| formula | symmetry | case | theory | remark | result |
|---|---|---|---|---|---|
| WPt8(001) surface | I4/mmm | 3.9 Å thick | WC | doubtful: it includes the strain energy of another functional's geometry | specific surface energy 2.6 J/m2 |
| alpha-As2Te3 | C2/m | vanadium atom occupying a tellurium lattice site (site 1 of 3), doped with 16.7% vanadium | HSE06+D3(BJ) | doubtful: the moment doesn't fit the electron count, so bands are partly filled on this k-mesh | calculated HOMO-LUMO gap 0.000 eV; net spin magnetization integrated over the cell 1.434 μB; largest local spin magnetic moment μ_spin 1.817 μB |